{"formula": "O-modified Al(110) (8.9 O nm⁻² added to the bare surface)", "case": "recoil ejection of Al from the surface, kick along the outward normal to the Al atom, which has 2 Al-Al and 4 Al-O bonds to the surface and lies 0.49 Å below the highest atom, 0.90 nm² cell at 0 K", "xc": "r2SCAN molecular dynamics", "remark": "not checked against measurements", "residual outward E_k of escaped Al (est., E_recoil = 15.51 eV) [eV]": 1.25, "residual outward E_k of escaped Al (est., E_recoil = 18.77 eV) [eV]": 4.86}
{"formula": "F-covered AlN(0001), θ = 0.75 per top Al atom", "case": "recoil ejection of Al from the surface, kick along the outward normal to the Al atom, which has 3 Al-N and 2 Al-F bonds to the surface and lies 1.69 Å below the highest atom, 1.00 nm² cell at 0 K", "xc": "r2SCAN molecular dynamics", "remark": "not checked against measurements", "residual outward E_k of escaped Al (est., E_recoil = 18.23 eV) [eV]": 1.71, "residual outward E_k of escaped Al (est., E_recoil = 19.23 eV) [eV]": 2.93}